First-principles data

formula  symmetry  system  theory  remark  result
hydroxylated α-cristobalite SiO$_2$(101) with 4.9 single silanols per nm²  -  etch step (*NH)2(*O)SiF + H2O(g) → (*NH)(*O)SiF(OH) + *NH2 (H2O breaking the Si-N back bond; NH in place of two of the site's O neighbours), periodic surface cell, 1.63 nm² in area  HSE06-D3(BJ)//r²SCAN+rVV10  r2SCAN+rVV10 missed its lab check on barriers  activation barrier relative to the adsorbed state 1.47 eV; E$_{TS}$ relative to the separated reactants 0.83 eV; E$_a$,rev (from an intermediate) 0.89 eV
diamond cubic Si  Fd-3m, No. 227  Zn substitutional next to the C interstitial, charge -1, spin 1/2, about C2v symmetry, nucleus: C with 2 Si at 1.79 to 1.80 Å and 1 Zn at 1.94 Å, part of the defect and with the most spin  DD-PBE0 on HSE06 geometries  a lower, rearranged state exists  ¹³C Fermi contact term a 44.7 MHz; dipolar part of the ¹³C hyperfine interaction, (A∥ − A$_{iso}$)/2 44.0 MHz; atomic spin population (Voronoi partitioning) 0.510 electrons
amorphous In-Zn mixed oxide with a molar In-to-Zn ratio of 1:1  -  In atom (bonded to 5 O and 1 H; to 6 O without the defect; 2.01 Å from the defect) at an O vacancy holding two H (charge +2; as one H on metal and a hydroxyl; the missing O was bonded to 4 In; nearest metals In at 2.0 Å, In at 2.1 Å, In at 2.4 Å, In at 2.6 Å and In at 3.5 Å)  HSE06 on r²SCAN geometries  such values missed their lab check, which had only other elements; a learned potential made the glass; the sign means little, as η is near 1  ¹¹⁵In quadrupolar coupling constant C_Q 104 MHz
Al(Me-amd)I2 adsorbed on Al-terminated θ-CuAl2(001)  -  Me-amd: N,N'-dimethylacetamidinate  RPBE//rev-vdW-DF2  the same calculation in rev-vdW-DF2 missed its lab check  E$_{ads}$ (negative if bound) -0.05 eV; formation energy with Al(s), CH$_4$(g), NH$_3$(g), HI(g) and H$_2$(g) as reference species 2.17 eV
amorphous InGaZnO4  -  Zn atom (bonded to 5 O; 3.78 Å from the defect) at interstitial H (charge -1; as H on metal; nearest metals In at 1.8 Å, In at 2.0 Å, Ga at 3.0 Å, Ga at 3.0 Å and In at 3.1 Å)  r2SCAN  such values missed their lab check; a learned potential made the glass; usually not the lowest form at this charge; includes a lasting rearrangement of the glass  zinc-67 quadrupolar coupling C_Q -20.3 MHz; quadrupolar asymmetry parameter η$_Q$ 0.70
clean Cu(111) surface  -  (cyclopentadienyl)tris(dimethylamido)hafnium adsorbed on a full inhibitor layer of 1-octanethiol (bound by OctSH → C8H17S* + ½ H2; 6.1 per nm²), less one molecule per cell,, 1.48 nm² surface unit cell, gas-phase pressure of 10 Pa  transition-state theory on rev-vdW-DF2//r²SCAN+rVV10  not checked against measurements; with estimated vibrations  common logarithm of the fraction of sites occupied by the intact molecule at equilibrium at 250 °C, disregarding reactions -11.2
amorphous Si$_3$N$_4$ with 4.3×10¹⁴ cm⁻² NH$_2$ and 4.3×10¹⁴ cm⁻² NH  -  reaction NH2* + HexSH → C6H13S* + NH3 (HexSH = hexanethiol), 1.16 nm² of surface per supercell  ωB97M-V//r²SCAN+rVV10  r2SCAN+rVV10 missed its lab check on barriers; a higher saddle may lie on the way; its edge-sharing tetrahedra may be unusually reactive; one patch of a glass that a learned potential made; the slab has a lower form  activation energy from the adsorbed state 1.01 eV; apparent activation energy relative to the separated reactants 0.11 eV
bare Ru(0001)  -  benzenethiol adsorbed, 1.01 nm² cell  transition-state theory on rev-vdW-DF2//r²SCAN+rVV10  this method missed its lab check on desorption  k$_B$ T² d ln k$_{des}$/dT for molecular desorption at 250 °C 3.19 eV; 150 °C rate constant for desorption as the intact molecule, as log10(k/s⁻¹) -18.5; 250 °C rate constant for desorption as the intact molecule, as log10(k/s⁻¹) -11.2; 350 °C rate constant for desorption as the intact molecule, as log10(k/s⁻¹) -6.3; 450 °C rate constant for desorption as the intact molecule, as log10(k/s⁻¹) -2.8
lone copper adatom on a pseudomorphic Ru monolayer film on Mo(110)  -  -  transition-state theory on RPBE with r²SCAN+rVV10's prefactor  not checked against measurements; the added element's arrangement is assumed; the prefactor is assumed, and may be tenfold off  adatom-surface atom exchange rate per path at 25 °C 0.00031 s⁻¹; adatom-surface atom exchange rate per path at 100 °C 0.53 s⁻¹; adatom-surface atom exchange rate per path at 250 °C 2600 s⁻¹; adatom-surface atom exchange rate per path at 400 °C 290000 s⁻¹
aqueous cleavage of the Si-H bond of Si(SiH3)(PH2)(OH)-H (a cluster model of silicon with phosphorus) by HF  -  with 3 extra explicit water molecules and 1 M etchant, via an associative route  PBE0-D3(BJ)/SMD//B3LYP-D4  this method missed its lab check; in ωB97M-V/SMD it lies below a neighboring minimum, so is no barrier from that side  relative Gibbs free energy of TS1 (Si-F bond forming and 2 H transfers, 25 °C, separated reactants set to zero) 53.1 kJ/mol
single gas-phase pair of neutral P and Au atoms  -  lowest-energy electronic state found  scalar-relativistic r²SCAN  -  energy of the highest occupied orbital at an internuclear distance of 1.2 Å -5.65 eV; energy of the highest occupied orbital at an internuclear distance of 1.3 Å -5.47 eV; energy of the highest occupied orbital at an internuclear distance of 1.4 Å -5.39 eV; energy of the highest occupied orbital at an internuclear distance of 1.5 Å -5.37 eV; energy of the highest occupied orbital at an internuclear distance of 1.6 Å -5.41 eV; energy of the highest occupied orbital at an internuclear distance of 1.8 Å -5.54 eV
Si(OEt)4 adsorbed on bare bixbyite Y2O3(111)  -  coverage 0.52 per nm², intact  rev-vdW-DF2//r²SCAN+rVV10  not checked against measurements  adsorption energy E$_{ads}$ (negative = exothermic) -2.57 eV